dissociation of adsorbed H$_{2}$ into 2 adsorbed H atoms on Ir(211) at an O precoverage of 9.1 nm⁻², A = 1.09 nm² by optB88-vdW//rev-vdW-DF2 (remark: the same calculation in rev-vdW-DF2 missed its lab check on clean surfaces' barriers; a pose with a barely broken bond is lower; an adsorbed state may be short-lived; the layer has a lower arrangement that the search missed; the search may have missed a lower arrangement of the layer; the saddle is mainly another motion than the bond's breaking) → activation barrier from the adsorbed reactant 0.16 eV
the reaction CH3CH2CH2CH2* → CH3CH2CH2CH* + H* on Al/Ru-terminated RuAl(110) by rev-vdW-DF2 (remark: this method missed its lab check) → activation barrier from the adsorbed reactant 0.21 eV
the reaction Si2H6* → SiH3SiH2* + H* on Ru(0001) precovered with 5.9 Cl per nm², 1.02 nm² cell by optB88-vdW//rev-vdW-DF2 (remark: the same calculation in rev-vdW-DF2 missed its lab check on clean surfaces' barriers; an adsorbate has partly split; it may split as it lands) → activation barrier from the adsorbed reactant 0.04 eV
SiH$_{3}$Cl* dissociation into SiH$_{2}$Cl* and H* on the Si-terminated (112) surface of tetragonal MoSi$_{2}$ with 6.5 preadsorbed Br atoms per nm², A = 1.24 nm² by rev-vdW-DF2 (remark: this method missed its lab check on clean surfaces' barriers; the surface itself rearranges; the layer has a lower arrangement that the search missed; the barrier may be too high, as the path starts above the reactants' lowest state; the layer rearranges into a higher form than its reference, and a lower one may exist) → activation barrier from the adsorbed reactant 0.98 eV
surface reaction SiH$_{3}$Cl_ad → SiH$_{3}$_ad + Cl_ad on Si-terminated Mo$_{3}$Si(110) in the presence of 5.9 coadsorbed I per nm², A = 1.35 nm² by rev-vdW-DF2 (remark: this method missed its lab check on clean surfaces' barriers) → activation barrier from the adsorbed reactant 1.30 eV, energy of the transition state relative to the gas-phase reactant 1.08 eV
reaction Ti(N(CH3)2)3(Cp)* → Ti(N(CH3)2)2(Cp)* + N(CH3)2* on Si-terminated C54-TiSi2(111) precovered with 17.6 Ti per nm², A = 1.82 nm² by r2SCAN+rVV10//rev-vdW-DF2 (remark: the same calculation in rev-vdW-DF2 missed its lab check on clean surfaces' barriers; the program warned about an electronic state; an adsorbed state may be short-lived; the surface itself rearranges) → activation barrier from the adsorbed reactant 0.64 eV
elementary step CH$_{2}$CHCH* + * → CHCHCH* + H* on Ni$_{2}$Al$_{3}$(10$\bar{1}$1) with Al termination by r2SCAN+rVV10//rev-vdW-DF2 (remark: the same calculation in rev-vdW-DF2 missed its lab check) → activation barrier from the adsorbed reactant 1.26 eV
reaction Al(dmap)Cl* → AlCl* + dmap* on Al/Cu-terminated η2-CuAl(001) (axes b < c < a), dmap: 1-dimethylamino-2-propoxide by r2SCAN+rVV10//rev-vdW-DF2 (remark: the same calculation in rev-vdW-DF2 missed its lab check; DFT didn't follow the whole path) → activation barrier from the adsorbed reactant 1.56 eV
elementary step WCl$_{5}$* → WCl$_{4}$* + Cl* on tetragonal WSi$_{2}$(112) (Si termination) with CH$_{3}$ pre-adsorbed at 4.8 per nm², A = 1.24 nm² by RPBE//rev-vdW-DF2 (remark: an adsorbed state may be short-lived; the surface itself rearranges; the layer rearranges into a higher form than its reference, and a lower one may exist; getting through the layer probably has a higher barrier; the reactant is unbound in this method, so this means little) → activation barrier from the adsorbed reactant 2.34 eV
reaction CO* → C* + O* on Si-terminated NbSi2(10-12) precovered with 11.7 O per nm², A = 1.53 nm² by rev-vdW-DF2 (remark: this method missed its lab check on clean surfaces' barriers; the surface itself rearranges; the layer rearranges into a higher form than its reference, and a lower one may exist; the layer has a lower arrangement that the search missed; may include a further rebuilding of the surface) → activation barrier from the adsorbed reactant 0.34 eV
reaction Cu(hfac)(vtms)* → Cu(hfac)* + vtms* on Al/Cu-terminated θ-CuAl2(101), hfac: hexafluoroacetylacetonate, vtms: vinyltrimethylsilane, SiC5H12 by r2SCAN+rVV10//rev-vdW-DF2 (remark: the same calculation in rev-vdW-DF2 missed its lab check) → activation barrier from the adsorbed reactant 0.25 eV, energy of the transition state relative to the gas-phase reactant -2.22 eV
the reaction Pt(CH3)3(Cp)* → Pt(CH3)2(Cp)* + CH3* on Si-terminated PtSi(011) (axes b < a < c) precovered with 5.7 I per nm², 1.58 nm² cell by RPBE//rev-vdW-DF2 (remark: the surface itself rearranges; the reactant is unbound in this method, so this means little) → activation barrier from the adsorbed reactant 2.21 eV
the reaction Rh(CH2CHCH2)(CO)2* → Rh(CH2CHCH)(CO)2* + H* on Si-terminated MnP-type RhSi(011) (axes b < a < c) precovered with 3.8 CH2CHCH2 per nm², 1.58 nm² cell by r2SCAN+rVV10//rev-vdW-DF2 (remark: the same calculation in rev-vdW-DF2 missed its lab check on clean surfaces' barriers; the layer has a lower arrangement that the search missed; the barrier may be far too high, as the path may not begin at the reactant's lowest pose; the barrier may be too low, as DFT didn't follow the whole path) → activation barrier from the adsorbed reactant 1.44 eV, energy of the transition state less that on the clean surface, both relative to the gas 1.00 eV
TiI4* → TiI3* + I* over Al-terminated Al3Ti(110) in the presence of 5.7 C2H5 per nm², periodic surface cell of 1.4 square nanometres by optB88-vdW//rev-vdW-DF2 (remark: the same calculation in rev-vdW-DF2 missed its lab check on clean surfaces' barriers; the saddle has no imaginary mode on a rigid slab; the program warned about an electronic state; the layer rearranges into a higher form than its reference, and a lower one may exist) → activation barrier from the adsorbed reactant 1.05 eV, energy of the transition state relative to the gas-phase reactant 0.36 eV
reaction Rh(hfac)(CO)$_{2}$* → Rh(CF$_{3}$C(O)CC(CF$_{3}$)O)(CO)$_{2}$* + H* on Rh(111) precovered with 4.5 C$_{2}$H$_{5}$ per nm², 1.57 nm² cell, hfac: hexafluoroacetylacetonate by r2SCAN+rVV10//rev-vdW-DF2 (remark: the same calculation in rev-vdW-DF2 missed its lab check on clean surfaces' barriers; the barrier may be too high, as the path starts above the reactants' lowest state; the slab's lower magnetic state isn't used) → activation barrier from the adsorbed reactant 1.47 eV, energy of the transition state relative to the gas-phase reactant -1.48 eV, energy of the transition state less that on the clean surface, both relative to the gas 1.30 eV
decomposition of surface-bound AlHF$_{2}$ to surface-bound AlF$_{2}$ and hydrogen adatom on Pt(111) by optB88-vdW//rev-vdW-DF2 (remark: the same calculation in rev-vdW-DF2 missed its lab check; the saddle is mainly another motion than the bond's breaking) → activation barrier from the adsorbed reactant 0.01 eV, energy of the transition state relative to the gas-phase reactant -0.96 eV
fragmentation of surface-bound Mo(CO)5 into surface-bound Mo(CO)4 and CO on the (001) face of beta-Mo2N terminated by molybdenum and nitrogen by RPBE//rev-vdW-DF2 (remark: only an estimate, as no saddle converged; the top lies below the separated reactants or products) → activation barrier from the adsorbed reactant 0.24 eV
fragmentation of surface-bound CHCN into CH and CN adsorbates on NiSi(010) (Ni and Si in the terminating layer, unit cell edges b < a < c) by rev-vdW-DF2 (remark: this method missed its lab check) → activation barrier from the adsorbed reactant 1.00 eV
elementary step SiH$_{3}$CH$_{3}$* → SiH$_{2}$CH$_{3}$* + H* on the Co/Si-terminated CoSi(100) surface precovered by 1.3 iPr-amd nm⁻², 1.56 nm² cell, iPr-amd: N,N'-diisopropylacetamidinate by RPBE//rev-vdW-DF2 (remark: it may split as it lands) → activation barrier from the adsorbed reactant 0.19 eV
bond-breaking step that turns adsorbed SiCl$_{3}$CH$_{3}$ into adsorbed SiCl$_{2}$CH$_{3}$ plus chlorine adatom on Co/Si-terminated CoSi$_{2}$(110) by optB88-vdW//rev-vdW-DF2 (remark: the same calculation in rev-vdW-DF2 missed its lab check) → activation barrier from the adsorbed reactant 0.67 eV, energy of the transition state relative to the gas-phase reactant 0.08 eV
bond-breaking step that turns adsorbed SiFN(CH$_{3}$)$_{2}$ into adsorbed SiN(CH$_{3}$)$_{2}$ plus fluorine adatom on Si/Ti-terminated Ti$_{5}$Si$_{3}$(0001) by RPBE//rev-vdW-DF2 (remark: the program warned about an electronic state; the barrier may be too low, as DFT didn't follow the whole path) → activation barrier from the adsorbed reactant 0.31 eV
reaction Hf(NH2)CpCl* → HfCpCl* + NH2* on Hf/N-terminated HfN(100) by r2SCAN+rVV10//rev-vdW-DF2 (remark: the same calculation in rev-vdW-DF2 missed its lab check) → activation barrier from the adsorbed reactant 1.00 eV
the reaction CH3CH(CH3)OH* → CH3CH(CH3)O* + H* on Mo(110) precovered with 2.3 (Cp) per nm², 1.75 nm² cell by rev-vdW-DF2 (remark: this method missed its lab check on clean surfaces' barriers) → activation barrier from the adsorbed reactant 0.22 eV
dissociation of adsorbed AlI$_{3}$ into AlI$_{2}$* and I* on the Al/Ni-terminated (110) surface of NiAl at an EtCp precoverage of 3.0 nm⁻², A = 1.64 nm² by rev-vdW-DF2 (remark: this method missed its lab check on clean surfaces' barriers; an adsorbed state may be short-lived; it may split as it lands; the saddle has no imaginary mode on a rigid slab) → activation barrier from the adsorbed reactant 1.19 eV
the reaction PFO* → PF* + O* on Co(0001) by r2SCAN+rVV10//rev-vdW-DF2 (remark: the same calculation in rev-vdW-DF2 missed its lab check) → activation barrier from the adsorbed reactant 0.80 eV
the reaction TaF5* → TaF4* + F* on Al-terminated Al3Ta(110) precovered with 17.2 H per nm², 1.4 nm² cell by r2SCAN+rVV10//rev-vdW-DF2 (remark: the same calculation in rev-vdW-DF2 missed its lab check on clean surfaces' barriers; the surface itself rearranges; the search may have missed a lower arrangement of the layer; may include a further rebuilding of the surface) → activation barrier from the adsorbed reactant 0.73 eV